First-principles data

- Cl<sub>2</sub>HgO<sub>2</sub>Pb<sub>2</sub> (space group C2/m, #12), (110) surface plane, film thickness 11.0 Å: SCAN+rVV10 (remark: doubtful: it includes the strain energy of another functional's geometry) specific surface energy 0.5 J/m2
- Cd<sub>4</sub>STe<sub>4</sub>Zn (space group Imm2, #44), (100) surface plane, film thickness 4.4 Å: HSE06 (remark: doubtful: it includes the strain energy of another functional's geometry) specific surface energy 0.2 J/m2
- Pu3Ga (space group Pm-3m), (111) surface, 10.3 Å film: PBEsol (remark: not the ground state) specific surface energy 1.3 J/m2
- LaPt<sub>2</sub>Y (space group Amm2, #38), (010) surface plane, film thickness 7.6 Å: PET-OMAD-S (machine-learned potential) specific surface energy 1.2 J/m2
- Ga<sub>3</sub>NiSi<sub>2</sub>Y<sub>3</sub> (space group P-62m, #189), (10-10) surface plane, film thickness 11.8 Å: MS-B86bl (remark: doubtful: it includes the strain energy of another functional's geometry) specific surface energy 1.0 J/m2
- CaMnNiP2 (space group I-4m2), (100) face, d_slab = 3.8 Å: rMS-RPBEl (remark: doubtful: it includes the strain energy of another functional's geometry) specific surface energy 1.1 J/m2
- As<sub>2</sub>Ni<sub>5</sub>Sn (space group Immm, #71), (001) surface plane, film thickness 11.1 Å: PBEsol specific surface energy 1.3 J/m2
- CrIrGa2 (space group Fm-3m), (110) surface, 4.3 Å film: HSE06 (remark: doubtful: it includes the strain energy of another functional's geometry) specific surface energy 1.3 J/m2